First-principles data

According to r2SCAN+rVV10, initially bare tetragonal SrTiO3(001), TiO2-ended, after replacing 2.5 O per nm² by 2 Br each (1.21 nm² cell) (remark: a rebuilt layer, which a real surface needn't reach) has an Ev of the slab's upper half relative to E_vac of -7.50 eV and a lowest unoccupied eigenvalue of the upper half of the slab, aligned to the vacuum level of -5.46 eV. At the HSE06//r2SCAN+rVV10 level, GaN(10-10), with one NH2 on each top Ga and one H on each top N, after replacing 6.1 NH2 per nm² by Cl (0.99 nm² cell) shows an Ev of the slab's upper half relative to E_vac of -7.68 eV and a lowest unoccupied eigenvalue of the upper half of the slab, aligned to the vacuum level of -4.48 eV. According to HSE06//r2SCAN+rVV10, the 4H-SiC(000-1) surface with every top-layer C capped by one H, after 12.2 H per nm² are exchanged for I (0.98 nm² cell) (remark: a rebuilt layer, which a real surface needn't reach; on the hexagonally stacked one of this polytype's two terraces; r2SCAN+rVV10 missed its lab check on level shifts) has an Ev of the slab's upper half relative to E_vac of -5.57 eV and a lowest unoccupied eigenvalue of the upper half of the slab, aligned to the vacuum level of -3.69 eV. At the HSE06//r2SCAN+rVV10 level, the hydroxylated MgO(111) surface (13.1 bridging OH per nm²) after substitution of 6.6 OH per nm² with F (0.92 nm² cell) shows an Ev of the slab's upper half relative to E_vac of -6.46 eV and a lowest unoccupied eigenvalue of the upper half of the slab, aligned to the vacuum level of -0.68 eV. At the HSE06//r2SCAN+rVV10 level, initially bare wurtzite ZnO(10-10) after replacing 3.0 O per nm² by 2 Br apiece (1.34 nm² cell) (remark: a rebuilt layer, which a real surface needn't reach) shows an Ev of the slab's upper half relative to E_vac of -7.22 eV and a lowest unoccupied eigenvalue of the upper half of the slab, aligned to the vacuum level of -4.56 eV. According to r2SCAN+rVV10, 0.9 HCl/nm² adsorbed on hydroxylated monoclinic ZrO2(001) with an initial bridging-OH coverage of 7.5 nm⁻² (1.07 nm² cell) has an Ev of the slab's upper half relative to E_vac of -6.96 eV and a lowest unoccupied eigenvalue of the upper half of the slab, aligned to the vacuum level of -2.80 eV. At the HSE06//r2SCAN+rVV10 level, the (001) surface of anatase TiO2, initially bare, after O→S exchange of 7.0 per square nanometre (1.28 nm² cell) (remark: the starting surface has a lower form) shows an Ev of the slab's upper half relative to E_vac of -7.55 eV and a lowest unoccupied eigenvalue of the upper half of the slab, aligned to the vacuum level of -5.54 eV. At the HSE06//r2SCAN+rVV10 level, Si(111) (top Si atoms each bonded to one OH) after replacing 5.2 OH/nm² with Cl (1.15 nm² cell) (remark: r2SCAN+rVV10 missed its lab check on level shifts) shows an Ev of the slab's upper half relative to E_vac of -5.86 eV and a lowest unoccupied eigenvalue of the upper half of the slab, aligned to the vacuum level of -4.26 eV.